DFT results

- gas-phase reaction Hf(iPr)Cl3 → HfCl3 + iPr: a collision-limit estimate on ωB97M-V//PBE0-D3(BJ) (remark: not checked against measurements) log10 of an upper bound on the high-pressure rate constant in s⁻¹ (200 °C) -12.5, log10 of an upper bound on the high-pressure rate constant in s⁻¹ (300 °C) -7.0, log10 of an upper bound on the high-pressure rate constant in s⁻¹ (400 °C) -3.1
- a-Si₃N₄ with 4.3 NH₂/nm² and 4.3 NH/nm², reaction [C5H7O2]* + Ru(tmm)(CO)3 → [C5H7O2]Ru(tmm)(CO)2* + CO (Ru(tmm)(CO)3 = tricarbonyl(trimethylenemethane)ruthenium) at a full inhibitor layer of acetylacetone (enol) (bound by Hacac + NH2* → C5H7O2* + NH3; 3.4 per nm²), 1.16 nm² cell, gas at 10 Pa: transition-state theory on optB88-vdW//r2SCAN+rVV10 (remark: not checked against measurements; its edge-sharing tetrahedra may be unusually reactive; one patch of a glass that a learned potential made; the slab has a lower form; with estimated vibrations) Arrhenius activation energy of desorption of the gaseous product (250 °C) 0.16 eV, log10 of the rate constant of desorption of the gaseous product in s⁻¹ (250 °C) 12.0
- gas-phase dissociation GeCl(OMe)⁺ → GeCl + OCH3⁺ (rearranged): ωB97M-V//ωB97X-D3(BJ) (remark: not checked against measurements) dissociation energy at 0 K 1.35 eV
- B-tantala, La replacing Ta: hybrid DFT (HSE06) (remark: a further charge may be stable) lowest stable charge -2 e